First-principles data

| Compound | Symmetry | Case | Theory | Result |
|---|---|---|---|---|
| Hf2InPd2Sb | I-42d, tetragonal | (001)-oriented surface, top layer a half layer of Pd, then Hf2InSb | DFT (r2SCAN) | tensile surface stress τ averaged over in-plane directions 1.7 N/m |
| Ba4MnO12Sn3 | Im-3m, cubic | (211)-oriented surface, top layer a half layer of O, then Ba2Sn2O2, from the bulk band edges | r2SCAN+U | electron affinity χ 4.67 eV |